Calculations on Nb6AuAl [Pm-3] with r2SCAN meta-GGA yield a theoretical band gap with spin-orbit coupling of 0.00 eV.